| Formula | Space group | Method | Computed band-gap energy [eV] |
|---|---|---|---|
| GdMn2AlAs | I4mm, #107 | PBEsol | 0.00 |